Computed values

Q: What does PBEsol + Boltzmann transport with a constant mean free path give for LuPtGe in Pnma (r2SCAN structure, axes b < a < c) (remark: the same calculation in r2SCAN missed its lab check; so anisotropic that a polycrystal's value can lie far from the mean)?
A: The ordinary weak-field Hall coefficient at 295 K (negative if electron-like) (field along a) is 3.37 ×10⁻¹⁰ m³/C, the ordinary weak-field Hall coefficient at 295 K (negative if electron-like) (field along b) is 0.258 ×10⁻¹⁰ m³/C, the ordinary weak-field Hall coefficient at 295 K (negative if electron-like) (field along c) is 1.90 ×10⁻¹⁰ m³/C and the ordinary weak-field Hall coefficient at 295 K (negative if electron-like) (averaged over directions) is 1.84 ×10⁻¹⁰ m³/C.

Q: What does harmonic transition-state theory on r²SCAN+rVV10//rev-vdW-DF2 give for the reaction acac* + N2H4* → Hacac* + NH2NH* on Mo(110) (Hacac: acetylacetone (enol), acac: acetylacetonate) (remark: the same calculation in rev-vdW-DF2 missed its lab check on barriers; a lower minimum lies just before the saddle)?
A: The log10 of the forward rate constant in s⁻¹ (200 °C, per site at unit coverages) is 4.1, the log10 of the forward rate constant in s⁻¹ (300 °C, per site at unit coverages) is 5.5 and the log10 of the forward rate constant in s⁻¹ (400 °C, per site at unit coverages) is 6.5.

Task: estimate the r²SCAN+rVV10 result for the reaction Si-CH3 + HCl → Si-Cl + CH4 of one molecule with one Si-CH3 bond in amorphous hydrogenated silicon carbide (a-SiC:H) containing 42 at.% hydrogen (Si40C44H60 model) (at one 1.89 Å bond picked as typical, with the attacked Si bonded to 3 C and 1 Si, and the leaving C to 3 H and 1 Si at angles of 107°, 107° and 119° to the bond, with the molecule beside it, before it reacts) (remark: the glass is a bond-switching model).
Answer: Bader charge of the attacked Si 2.01 e, Bader charge of the leaving C -0.69 e, Bader charge of the molecule's Cl -0.35 e and Bader charge of the transferred H 0.32 e

Q: What does ωB97M-V/C-PCM//B3LYP-D4 give for Si–N bond scission in aqueous Si(NH2)3-N(CH3)2, a molecular model of SiCN, by H2O with the aid of H3PO4 (3 further explicit waters, etchant at 1 mol/L, associative path) (remark: this method missed its lab check)?
A: The Gibbs energy of the reactant complex relative to the separated reactants (25 °C) is -20.7 kJ/mol, the Gibbs energy of the first transition state relative to the separated reactants (Si-O forms and H transfer, 25 °C) is 13.9 kJ/mol, the Gibbs energy of the first intermediate relative to the separated reactants (adduct, 25 °C) is -70.6 kJ/mol, the Gibbs energy of the second transition state relative to the separated reactants (2 H transfers, 25 °C) is -33.3 kJ/mol, the Gibbs energy of the second intermediate relative to the separated reactants (adduct, 25 °C) is -51.0 kJ/mol and the Gibbs energy of the third transition state relative to the separated reactants (Si-O forms and H transfer, 25 °C) is -3.5 kJ/mol.

Q: What does optB88-vdW//r²SCAN+rVV10 give for the reaction Mo(NtBu)2(NMe2)2 → Mo(NtBu)(NMe2)2* + NtBu* (Mo(NtBu)2(NMe2)2 = bis(tert-butylimido)bis(dimethylamido)molybdenum) on bare W(110) (1.48 nm² cell) (remark: r2SCAN+rVV10 missed its lab check on barriers; other bonds change too; the saddle covers only part of the step)?
A: The activation barrier (from the adsorbed state) is 0.30 eV and the transition-state energy (relative to the separated reactants) is -4.50 eV.

Task: estimate the PBEsol on r²SCAN+rVV10 geometries result for a t-HfO2 (101) slab in vacuum (P42/nmc, 6 cation layers) (indexed on a 3.6 × 3.6 × 5.2 Å cell, bare, doped with 1 Nb for Hf and 1 N for O per 45 Å² cell, dopants in the second cation layer) (remark: the same calculation in r2SCAN+rVV10 missed its lab check; the doped film is only metastable; the doped film is only metastable with the dopants in the middle).
Answer: segregation energy from the film's middle (negative if favorable) -0.132 eV per Nb

Q: What does hybrid DFT (HSE06) give for (Al, Ta) co-doped monoclinic ZrO2 (P21/c) with 6.25% Al and 6.25% Ta on the cation sites (stress-free, one quasi-random Zr28Al2Ta2O64 cell) (remark: not checked against measurements)?
A: The shortest edge of the pseudocubic cell is 5.116 Å, the middle edge of the pseudocubic cell is 5.139 Å and the longest edge of the pseudocubic cell is 5.323 Å.

Task: estimate the ωB97X-D3(BJ) result for gaseous GaMeI2 (name: diiodo(methyl)gallium).
Answer: zero-point energy 1.026 eV, lowest harmonic wavenumber 36 cm-1 and highest harmonic wavenumber 3179 cm-1